First-principles data

Task: estimate the r2SCAN+rVV10 shifted to the HSE06 gap result for C3H3O3N2Br [P21/m].
Answer: n (E ∥ b, λ = 589 nm) 1.51, n(589 nm) at 19° from c 1.94 and refractive index n at 35° from [100] (λ = 589 nm) 2.02

Q: What does r2SCAN give for intermetallic Ba₂PtZn₆Al [R-3m]?
A: The volume-normalised absorption cross-section of a small spherical particle in water over 400–700 nm is 20 μm²/μm³ and the volume-normalised absorption cross-section of a small spherical particle in water over 700–1350 nm is 5.0 μm²/μm³.

Q: What does r2SCAN give for Fr₂NaRuF₆ (francium sodium ruthenium fluoride) [Fm-3m]?
A: The effective density of states in the valence band at 300 K is 2.6e+21 per cm³, the valence-band separation E_v1 − E_v2 within the VBM spin channel is 0.00 eV and the depth of the opposite-spin valence-band top below the VBM is 0.37 eV.

Task: estimate the r2SCAN result for ordered BaGa₀.₅Al₃.₅ [P-4m2].
Answer: interband imaginary permittivity ε″ at 0.5 eV 27, interband imaginary permittivity ε″ at 0.75 eV 27, interband imaginary permittivity ε″ at 1 eV 22, interband imaginary permittivity ε″ at 1.25 eV 22, interband imaginary permittivity ε″ at 1.5 eV 23 and interband imaginary permittivity ε″ at 2 eV 32